Sc2Ir5ZnB2 [P4/mbm] was studied in r2SCAN, where its B quadrupolar asymmetry parameter ηQ equals 0.23.
Tl₂Hg₂PdCl₈ [No. 12] was studied in r2SCAN+rVV10, where its Tl quadrupolar asymmetry parameter ηQ equals 0.13, its zz component of the Hg electric-field-gradient tensor in its principal axis system equals -50.9 ×10²¹ V/m², its Hg quadrupolar asymmetry parameter ηQ equals 0.29, its Hg quadrupolar coupling constant CQ (absolute value) equals 477 MHz and its max. NQR freq. (Hg) equals 242 MHz.
Within r2SCAN+rVV10, BaAu₂Bi₄ [No. 136] is found to have a Ba quadrupolar asymmetry parameter ηQ of 0.23, a zz component of the Au electric-field-gradient tensor in its principal axis system of -1.40 ×10²¹ V/m² and an Au quadrupolar asymmetry parameter ηQ of 0.90.
Within r2SCAN, KLiPuS₃ [No. 63] is found to have a K quadrupolar asymmetry parameter ηQ of 0.60, a zz component of the Li electric-field-gradient tensor in its principal axis system of 0.048 ×10²¹ V/m² and a Li quadrupolar asymmetry parameter ηQ of 0.98.